{"compound": "ThSn", "space_group": "Fm3̄m", "method": "r2SCAN+rVV10", "average volume per atom [Å3/atom]": 32.7}
{"compound": "Na3As-type Na₃Sb", "method": "r2SCAN+rVV10", "heavier-carrier mean m* [m₀]": 1.42, "contrast between the preferred directions of electrons and holes": 3.9}
{"compound": "CdSb₂Po₂I₄", "space_group": "P3m1", "method": "HSE06+D3", "enthalpy of formation [eV atom⁻¹]": -0.35}
{"compound": "LiBiSe₂", "space_group": "R3̄m", "method": "DFT-HSE06", "magnetic moment [Bohr magnetons per atom]": 0.00}
{"compound": "Y3SnC", "space_group": "Pm-3m", "method": "DFT-r2SCAN", "enthalpy of formation [eV atom⁻¹]": -0.78}
{"compound": "CaMg₂Bi₂", "space_group": "P3̄m1", "method": "r2SCAN+rVV10", "magnetic moment [Bohr magnetons per atom]": 0.00}
{"compound": "orthorhombic SnF₂", "method": "optB86b-vdW", "magnetic moment [Bohr magnetons per atom]": 0.00}
{"compound": "NiSe6I2", "space_group": "P-1", "method": "r2SCAN+rVV10", "largest principal effective mass of holes [m₀]": 7.08, "separation ΔE between the top valence band and the next lower band at the hole band edge [eV]": 0.49, "minimum energy separation to the next conduction band for states near the CBM [eV]": 0.93, "minimum energy spacing between the highest and second-highest valence bands near the band edge [eV]": 0.18, "heavier-carrier mean m* [m₀]": 1.70}
{"compound": "Li₃SbTe₈", "space_group": "I4/mmm", "method": "r2SCAN+rVV10", "minimum plasma frequency over polarization directions [eV]": 4.99, "solar absorptance of a flat surface [%]": 22, "plasmonic figure of merit −ε′/ε″ at 633 nm": 1.76, "optical reflectance for 633 nm light [%]": 80, "luminous transmittance in daylight (10 nm film) [%]": 41, "ΔR between polarizations at 633 nm [points]": 4}
{"compound": "Li2CoRhS4", "space_group": "P2/m", "system": "temperature: 300, bands: hse06, carriers: holes, doping: 19", "method": "phonons at Γ and the response to a field (r2SCAN)", "low-frequency dielectric constant used as input to AMSET": 16.2, "effective polar-optical-phonon (POP) energy [meV]": 42}
{"compound": "MgIrH₃", "space_group": "Cmcm", "method": "DFT-PBEsol", "magnetic moment [Bohr magnetons per atom]": 0.00}
{"compound": "ordered PdCd₀.₅Zn₀.₅", "space_group": "P4/mmm", "method": "DFT-r2SCAN", "crystallographic density D_x [g/cm³]": 10.46, "ΔE vs. competing phases [meV atom⁻¹]": 51, "cohesive energy [eV atom⁻¹]": 3.17, "density of states at the Fermi energy [per eV per atom]": 0.21}
{"compound": "CaCd₄As₃", "space_group": "R3̄m", "method": "DFT-r2SCAN", "magnetic moment [Bohr magnetons per atom]": 0.00}
{"compound": "Sr₂LaP₂H", "space_group": "P3̄m1", "method": "DFT-HSE06", "calculated direct band gap [eV]": 1.53, "crystallographic density D_x [g/cm³]": 3.88, "ΔE vs. competing phases [meV atom⁻¹]": 73}
{"compound": "LaAcO3", "space_group": "P3m1", "method": "DFT-r2SCAN", "remark": "without LO-TO splitting", "highest Γ-point phonon frequency [1/cm]": 444}
{"compound": "Tl17O7Br3", "space_group": "P63/mmc", "method": "r2SCAN+rVV10", "conduction-band density of states effective mass [m₀]": 0.87, "minimum directional electron effective mass [m₀]": 0.22, "maximum directional electron effective mass [m₀]": 14.39, "CB to CB+1 separation ΔE at the CBM k-point [eV]": 0.00, "density of states effective mass of holes m_dh [m₀]": 3.66, "lowest hole effective mass in any crystal direction [m₀]": 0.57}
{"compound": "K₂TiMoO₆", "space_group": "R3m", "method": "DFT-r2SCAN", "magnetic moment [Bohr magnetons per atom]": 0.00}
{"compound": "RbSeO₂F", "space_group": "P2₁/m", "method": "DFT-r2SCAN", "highest Γ-point phonon frequency without LO–TO splitting [1/cm]": 908, "dominant Raman peak position (120–400 cm⁻¹ window) [1/cm]": 392, "scattering efficiency S of the strongest band at Raman shifts from 120 to 400 cm⁻¹ [10⁻⁹ per cm and steradian]": 221.8, "total Raman efficiency S_tot in the 120–400 cm⁻¹ window without LO lines [10⁻⁹ per cm and steradian]": 306.9, "area of the dominant Raman band in the 120–400 cm⁻¹ window normalised to the whole-spectrum area [%]": 43}
{"compound": "LiScS₂", "space_group": "I4₁/amd", "method": "DFT-r2SCAN", "enthalpy of formation [eV atom⁻¹]": -2.00}
{"compound": "TmNiSn", "space_group": "Pnma", "method": "r2SCAN, quasi-harmonic to first order", "direction-averaged linear expansion coefficient α_L(300 K) computed with the r2SCAN functional [×10⁻⁶ K⁻¹]": 12.1, "r2SCAN average linear TEC in the range 300–1000 K [×10⁻⁶ K⁻¹]": 12.5, "thermodynamic Gruneisen parameter γ_th at room temperature from the r2SCAN meta-GGA": 1.76, "constant-volume thermal pressure coefficient at room temperature from the r2SCAN functional [MPa/K]": 3.66}
{"compound": "KMoSbO₆", "space_group": "Ima2", "method": "DFT-HSE06", "calculated band gap [eV]": 3.92}
{"compound": "Mg3B4", "space_group": "Immm", "method": "DFT-r2SCAN", "magnetic moment [Bohr magnetons per atom]": 0.00}
{"compound": "Cd₂As₃I", "space_group": "C2/c", "method": "DFT-HSE06", "magnetic moment [Bohr magnetons per atom]": 0.00}
{"compound": "Hf₂B₂Bi", "space_group": "P6̄m2", "method": "rev-vdW-DF2", "enthalpy of formation [eV atom⁻¹]": -0.56}